Calculated properties

HSE gives Ti2W5 (R-3m) an atomic volume of 15.8 Å3/atom.

GGA-PBEsol predicts that CdLiN (R3m, no. 160) has an atomic volume of 14.2 Å3/atom.

HISS+SOC predicts that CuK4TlO2S (P4/mmm, no. 123) has an atomic volume of 26.7 Å3/atom.

r2SCAN-L predicts that Ir3Si2Al (P4/mmm, no. 123) has an atomic volume of 13.5 Å3/atom.